Compound; Space group; Method; Result
Nb7S8; P3m1, trigonal; r2SCAN; "occupation n_4d per Nb atom 4.3; niobium 4d band centre (filled states only, Fermi level at zero) -3.42 eV; occupation n_3p per S atom 4.4; sulfur 3p band centre (filled states only, Fermi level at zero) -5.43 eV"
Sr3NiC4; C2/m, monoclinic; r2SCAN; "occupation n_3d per Ni atom 8.9; nickel 3d band centre (filled states only, Fermi level at zero) -2.30 eV; occupation n_2p per C atom 3.5; carbon 2p band centre (filled states only, Fermi level at zero) -4.86 eV"
LaPd8Au4; I4/mmm, tetragonal; r2SCAN; "occupation n_5d per Au atom 9.7; gold 5d band centre (filled states only, Fermi level at zero) -4.32 eV"
CoH10As4O16; P-1, triclinic; r2SCAN+U+rVV10; "occupation n_4p per As atom 1.2; barycentre of the filled part of the As 4p band referenced to the valence band edge Ev -6.05 eV; occupation n_2p per O atom 5.0; barycentre of the filled part of the O 2p band referenced to the valence band edge Ev -3.83 eV"
V5Ru6As; Immm, orthorhombic; r2SCAN; "occupation n_4p per As atom 3.5; arsenic 4p band centre (filled states only, Fermi level at zero) -5.73 eV"
Rb2NaOBr; P4/mmm, tetragonal; r2SCAN+rVV10; "occupation n_4p per Rb atom 6.0; barycentre of the filled part of the Rb 4p band referenced to the valence band edge Ev -11.15 eV; occupation n_2p per O atom 5.4; barycentre of the filled part of the O 2p band referenced to the valence band edge Ev -0.58 eV; occupation n_4p per Br atom 5.7; barycentre of the filled part of the Br 4p band referenced to the valence band edge Ev -3.62 eV"
TiNb5Mn6; Immm, orthorhombic; r2SCAN; "occupation n_3d per Ti atom 2.9; titanium 3d band centre (filled states only, Fermi level at zero) -1.85 eV; occupation n_4d per Nb atom 4.3; niobium 4d band centre (filled states only, Fermi level at zero) -2.57 eV; occupation n_3d per Mn atom 5.9; manganese 3d band centre (filled states only, Fermi level at zero) -1.62 eV"
germanium arsenide (GeAs); I4mm, tetragonal; r2SCAN; "occupation n_4s per Ge atom 1.6; germanium 4s band centre (filled states only, Fermi level at zero) -8.25 eV; occupation n_4p per Ge atom 2.4; occupation n_4s per As atom 1.6; arsenic 4s band centre (filled states only, Fermi level at zero) -11.03 eV; occupation n_4p per As atom 3.4"
CrAu3; I4/mmm; r2SCAN; "occupation n_3d per Cr atom 5.0; chromium 3d band centre (filled states only, Fermi level at zero) -1.60 eV; occupation n_5d per Au atom 9.7; gold 5d band centre (filled states only, Fermi level at zero) -4.71 eV"
NH4La(C2O4)(SO4)·H2O; P21/c; r2SCAN+rVV10; "occupation n_2p per N atom 4.2; barycentre of the filled part of the N 2p band referenced to the valence band edge Ev -7.06 eV; occupation n_1s per H atom 0.4; barycentre of the filled part of the H 1s band referenced to the valence band edge Ev -7.18 eV; occupation n_5d per La atom 1.1; barycentre of the filled part of the La 5d band referenced to the valence band edge Ev -3.92 eV"
Ba3In2Sb4; C2/m, monoclinic; r2SCAN+rVV10; "occupation n_5p per Ba atom 6.0; barium 5p band centre (filled states only, Fermi level at zero) -13.88 eV; occupation n_5s per In atom 1.2; indium 5s band centre (filled states only, Fermi level at zero) -6.10 eV; occupation n_5p per In atom 1.9; occupation n_5s per Sb atom 1.7"
Al2TiBr8; C2/c; r2SCAN+U+rVV10; "occupation n_3p per Al atom 1.6; occupation n_3d per Ti atom 2.6; barycentre of the filled part of the Ti 3d band referenced to the valence band edge Ev -1.00 eV; occupation n_4p per Br atom 5.4; barycentre of the filled part of the Br 4p band referenced to the valence band edge Ev -3.26 eV"
Cr3Ni13; Amm2, orthorhombic; r2SCAN; "occupation n_3d per Cr atom 5.1; chromium 3d band centre (filled states only, Fermi level at zero) -2.35 eV; occupation n_3d per Ni atom 8.8; nickel 3d band centre (filled states only, Fermi level at zero) -2.21 eV"
BaPd2AsP; I4/mmm, tetragonal; r2SCAN; "occupation n_4p per As atom 3.9; arsenic 4p band centre (filled states only, Fermi level at zero) -3.20 eV; occupation n_3p per P atom 3.8; phosphorus 3p band centre (filled states only, Fermi level at zero) -3.55 eV"
La2Pd3ZnP4; P-4m2, tetragonal; r2SCAN; "occupation n_5d per La atom 2.2; lanthanum 5d band centre (filled states only, Fermi level at zero) -3.47 eV; occupation n_4f per La atom 0.2; lanthanum 4f band centre (filled states only, Fermi level at zero) -2.14 eV; occupation n_4d per Pd atom 9.1; palladium 4d band centre (filled states only, Fermi level at zero) -4.13 eV"
Mg5Pt2Bi2; Cmce; r2SCAN; "occupation n_5d per Pt atom 9.5; platinum 5d band centre (filled states only, Fermi level at zero) -3.20 eV; occupation n_6s per Bi atom 1.9; bismuth 6s band centre (filled states only, Fermi level at zero) -10.98 eV; occupation n_6p per Bi atom 4.2; bismuth 6p band centre (filled states only, Fermi level at zero) -2.45 eV"